DFT results

Task: estimate the PBEsol on rescaled r²SCAN geometries result for an unsupported (112̄0) film with a thickness of 1.13 nm, made of molybdenum phosphide in P6̄m2 (7 atomic layers, with 5.6 Cl atoms/nm² adsorbed in an ordered layer on the top face, 300 K, current along [1-100]) (remark: not checked against measurements; functionals differ widely on its moments; the adsorbed atoms are so close that they probably repel and overlap; for the clean film: very sensitive to the Fermi level).
Answer: ballistic conductance relative to the clean film along the same crystal direction 1.44